At the LAK on r²SCAN geometries level, a Ga atom (bonded to 5 O; 3.86 Å from the defect) at an O vacancy (charge 0; the missing O was bonded to 2 In and 2 Zn; nearest metals Zn at 1.7 Å, In at 1.9 Å, In at 2.1 Å, Zn at 2.6 Å and Zn at 3.2 Å) in a-InGaZnO4 model prepared by cooling at 270 K/ps (remark: such values missed their lab check; a learned potential made the glass) shows a ⁷¹Ga QCC (C_Q) of -8.2 MHz.
According to LAK on r²SCAN geometries, a Ga atom (bonded to 4 O; 2.97 Å from the defect) at interstitial H (charge -1; as H on metal; nearest metals Ga at 1.5 Å, Zn at 2.5 Å, In at 2.5 Å, Ga at 3.0 Å and Zn at 3.4 Å) in In-Ga-Zn oxide (amorphous, 1:3:2 metal atomic ratio) (remark: such values missed their lab check; a learned potential made the glass; usually not the lowest form at this charge) has a ⁷¹Ga QCC (C_Q) of -19.1 MHz.
At the LAK on r²SCAN geometries level, a Ga atom (neighbours O at 1.83, 1.84 and 1.87 Å; H at 1.57 Å; nearest metal Ga at 2.87 Å; 1.57 Å from the defect) at interstitial H (charge -1; as H on metal; nearest metals Ga at 1.6 Å, Ga at 1.9 Å, Ga at 2.8 Å, Ga at 2.9 Å and Ga at 2.9 Å) in amorphous Ga2O3 (remark: such values missed their lab check; a learned potential made the glass; usually not the lowest form at this charge) shows a ⁷¹Ga QCC (C_Q) of 14.7 MHz and an EFG asymmetry parameter η of 0.27.